## hexagonal C2ScTa [P63/mmc]
r²SCAN results
shear modulus μ: 158 GPa
Young's modulus: 388 GPa